Calculated properties

Q: What does revPBE give for a (110) film of InTe (about 13 Å thick, with Pb for the outermost In)?
A: The mean density of states in a window of roughly ±0.2 eV centred on E_F is 0.333 states/eV per atom.

Task: estimate the PBE0@PBE result for the (010) GaAl3As3Sb surface (Cm) (8.1 Å film).
Answer: VBM depth below vacuum 5.82 eV